DFT results

InP (No. 216), ordered alloy with yttrium at a site fraction x = 1/8 on the indium sublattice, electrically neutral F-43m cell of In₇YP₈, tensile test along [111], fully relaxed apart from the imposed strain
functional: r2SCAN
distance between the In-P neighbours that the load stretches most (at 12.5% tensile strain): 2.870 Å
distance between the In-P neighbours that the load stretches most (at 15% tensile strain): 3.007 Å
distance between the In-P neighbours that the load stretches most (at 15.8% tensile strain): 3.059 Å
distance between the In-P neighbours that the load stretches most (at 16.2% tensile strain): 3.096 Å
distance between the In-P neighbours that the load stretches most (at 16.9% tensile strain): 3.144 Å
distance between the In-P neighbours that the load stretches most (at 17.5% tensile strain): 3.225 Å